Crystal, Theory, Remark, n-SBH [eV], p-SBH [eV]
Mn5Si3 on Si(111), r2SCAN with HSE06 band edges, -, 0.606, 0.513
Ta2B (001) on BeS (110), r2SCAN+rVV10 with HSE06 band edges, this method failed a lab check: a barrier's change between two metals on one substrate, 1.22, 2.86